First-principles data

We ran r2SCAN+rVV10 on a film of Ni(111) on TaN-ended TaN(10−11) (tungsten carbide structure) and found that its ideal work of separation is 3.77 J m-2, its work of adhesion Wad (at most 2γ_metal) is 3.77 J m-2, its θc is 58.3 degrees and its vertical distance across the interface is 1.92 Å. When tetragonal Ti₂N(110) deposited on spinel ZnAl₂S₄(111) is calculated with r2SCAN+rVV10 with HSE06 band edges (remark: this method failed a lab check: a barrier's change between two metals on one substrate), the φBn is 0.672 eV and the φBp is 2.74 eV. When GaSb(100) contacted by Bi is calculated with r2SCAN meta-GGA, the interfacial energy γ is 0.484 J m-2. We ran r2SCAN+rVV10 on fcc Pb(100) grown on tetragonal BaTe₂(112) and found that its smallest cross-interface atomic separation is 3.07 Å and its potential step due to the interface dipole is -0.00625 eV. We ran r2SCAN+rVV10 on fcc Pt(110) grown on perovskite YScO₃(100) and found that its smallest cross-interface atomic separation is 2.01 Å and its potential step due to the interface dipole is 1.10 eV. When hexagonal C(0001) grown on cubic BeS(110) is calculated with r2SCAN+rVV10, the smallest cross-interface atomic separation is 3.43 Å and the potential step due to the interface dipole is -0.161 eV. We ran r2SCAN+rVV10 on fcc Au(100) grown on tetragonal PrOI(001) (remark: this method failed a lab check: work of separation) and found that its ideal work of separation is 0.437 J m-2. When perovskite Ti₃AlC(100) grown on tetragonal SrNb₄O₆(001) is calculated with r2SCAN+rVV10, the ideal work of separation is 3.29 J m-2, the smallest cross-interface atomic separation is 2.03 Å and the Φ(film) − Φ(substrate) is 1.35 eV.